DFT results

Crystal; Theory; Remark; RA [fΩ m²]; Mean electron reflectivity [%]; Area-normalized Landauer conductance [×10¹⁵ S/m²]
a fault with a vector of about [0.44 -0.38 0.5], which began as the Ni-rich antiphase boundary on (2 1 0) with displacement vector 1/2[1 -1 1] in CsCl-type NiAl; r2SCAN + Landauer transport; "this method missed its lab check on pure metals' clean boundaries; it slid to another displacement vector as it relaxed"; 0.359; 26.8; 0.7446
Σ83 (992)[1-10] symmetric tilt grain boundary in bcc W; r2SCAN + Landauer transport; "this method missed its lab check; may not be converged"; 1.25; 50.4; 0.4030